DFT results

changchengite (BiIrS), -3.6% uniaxial strain along [001], other dimensions held by TASK (remark: doubtful) → hole mass (harmonic mean over directions) 0.383 m_e
Zn₄Mg₄S₇Se (P3m1, #156) by GGA-PBEsol → hole mass (harmonic mean over directions) 0.635 m_e
AsFCl2 (Cm) by PBEsol+D3(BJ) → hole mass (harmonic mean over directions) 1.504 m_e
MoCaBa₂O₆ (C2/m, #12) by r²SCAN (remark: doubtful: two programs disagree under PBEsol) → hole mass (harmonic mean over directions) 3.868 m_e
BiAg₂ScS₄ (P2/m, #10) by AK13 → hole mass (harmonic mean over directions) 0.303 m_e, median energy of the optical transitions 3.926 eV
Bi₂Cd₃S₂Cl₈ (C2/m, #12) by r²SCAN+D3(BJ) → hole mass (harmonic mean over directions) 1.799 m_e
CaSrBa₂Te₄ (P2/m, #10) by LDA → hole mass (harmonic mean over directions) 0.316 m_e
NiSnCl₆ (nickel chlorostannate) (R-3, #148) by GGA-PBEsol (remark: doubtful) → hole mass (harmonic mean over directions) 4.090 m_e